r2SCAN predicts that SrRhO3 in Cmcm, orthorhombic has an absorption of a small sphere in water (400 to 700 nm) of 9.8 μm²/μm³ and an absorption of a small sphere in water (700 to 1350 nm) of 3.1 μm²/μm³.

r2SCAN gives SrAgZnSi2 in I-4m2, tetragonal an absorption of a small sphere in water (400 to 700 nm) of 12 μm²/μm³ and an absorption of a small sphere in water (700 to 1350 nm) of 9.1 μm²/μm³.

r2SCAN gives ZrNiIn in Pmma, orthorhombic an absorption of a small sphere in water (400 to 700 nm) of 11 μm²/μm³ and an absorption of a small sphere in water (700 to 1350 nm) of 3.9 μm²/μm³.

r2SCAN gives TiCoRuGa in F-43m, cubic an absorption of a small sphere in water (400 to 700 nm) of 7.4 μm²/μm³ and an absorption of a small sphere in water (700 to 1350 nm) of 2.4 μm²/μm³.

r2SCAN+rVV10 gives Cs2KAg2Br7 in I4/mmm, tetragonal an absorption of a small sphere in water (400 to 700 nm) of 10 μm²/μm³ and an absorption of a small sphere in water (700 to 1350 nm) of 29 μm²/μm³.

r2SCAN+rVV10 gives BiSbAs in Cm, monoclinic an absorption of a small sphere in water (400 to 700 nm) of 7.1 μm²/μm³ and an absorption of a small sphere in water (700 to 1350 nm) of 2.4 μm²/μm³.

r2SCAN predicts that Ba3Pd7Sn2 in R-3m, rhombohedral has an absorption of a small sphere in water (400 to 700 nm) of 19 μm²/μm³ and an absorption of a small sphere in water (700 to 1350 nm) of 6.1 μm²/μm³.

r2SCAN predicts that Sr2PtSn3 in Fmmm has an absorption of a small sphere in water (400 to 700 nm) of 15 μm²/μm³ and an absorption of a small sphere in water (700 to 1350 nm) of 6.5 μm²/μm³.

r2SCAN gives Sr2Au4In2Al in I4/mmm, tetragonal an absorption of a small sphere in water (400 to 700 nm) of 23 μm²/μm³ and an absorption of a small sphere in water (700 to 1350 nm) of 3.6 μm²/μm³.

r2SCAN predicts that YRuSi3 in I4mm, tetragonal has an absorption of a small sphere in water (400 to 700 nm) of 13 μm²/μm³ and an absorption of a small sphere in water (700 to 1350 nm) of 4.5 μm²/μm³.

r2SCAN predicts that Ni8SiP2 in Immm has an absorption of a small sphere in water (400 to 700 nm) of 20 μm²/μm³ and an absorption of a small sphere in water (700 to 1350 nm) of 4.2 μm²/μm³.

r2SCAN gives Er5Au2Bi in I4/mcm, tetragonal an absorption of a small sphere in water (400 to 700 nm) of 22 μm²/μm³ and an absorption of a small sphere in water (700 to 1350 nm) of 6.2 μm²/μm³.

r2SCAN gives SrCu2Ag3 in P6/mmm an absorption of a small sphere in water (400 to 700 nm) of 38 μm²/μm³ and an absorption of a small sphere in water (700 to 1350 nm) of 3.3 μm²/μm³.

r2SCAN+U predicts that LiTi2O4 in P2/m, monoclinic has an absorption of a small sphere in water (400 to 700 nm) of 1.8 μm²/μm³ and an absorption of a small sphere in water (700 to 1350 nm) of 10 μm²/μm³.

r2SCAN predicts that Ta10Ga6B in P-31m has an absorption of a small sphere in water (400 to 700 nm) of 12 μm²/μm³ and an absorption of a small sphere in water (700 to 1350 nm) of 4.8 μm²/μm³.

r2SCAN gives YIrIn2 in Cmcm, orthorhombic an absorption of a small sphere in water (400 to 700 nm) of 14 μm²/μm³ and an absorption of a small sphere in water (700 to 1350 nm) of 6.4 μm²/μm³.

r2SCAN gives La5Ru2Sb in I4/mcm, tetragonal an absorption of a small sphere in water (400 to 700 nm) of 14 μm²/μm³ and an absorption of a small sphere in water (700 to 1350 nm) of 5.1 μm²/μm³.

r2SCAN predicts that HfMoGa2 in Pnma, orthorhombic has an absorption of a small sphere in water (400 to 700 nm) of 10 μm²/μm³ and an absorption of a small sphere in water (700 to 1350 nm) of 4.7 μm²/μm³.

r2SCAN gives Mg2TiRh4Ge in P4/mmm, tetragonal an absorption of a small sphere in water (400 to 700 nm) of 11 μm²/μm³ and an absorption of a small sphere in water (700 to 1350 nm) of 5.0 μm²/μm³.

r2SCAN gives Mg2RhGe in R3m, rhombohedral an absorption of a small sphere in water (400 to 700 nm) of 24 μm²/μm³ and an absorption of a small sphere in water (700 to 1350 nm) of 4.4 μm²/μm³.

r2SCAN gives ScPtCuSn in F-43m an absorption of a small sphere in water (400 to 700 nm) of 18 μm²/μm³ and an absorption of a small sphere in water (700 to 1350 nm) of 2.4 μm²/μm³.

r2SCAN predicts that Sc6PtGa5 in Cmmm has an absorption of a small sphere in water (400 to 700 nm) of 15 μm²/μm³ and an absorption of a small sphere in water (700 to 1350 nm) of 4.7 μm²/μm³.

r2SCAN predicts that HfZr3Al8 in P3m1 has an absorption of a small sphere in water (400 to 700 nm) of 11 μm²/μm³ and an absorption of a small sphere in water (700 to 1350 nm) of 3.9 μm²/μm³.

r2SCAN predicts that MgRh6In5 in Cmmm has an absorption of a small sphere in water (400 to 700 nm) of 19 μm²/μm³ and an absorption of a small sphere in water (700 to 1350 nm) of 6.5 μm²/μm³.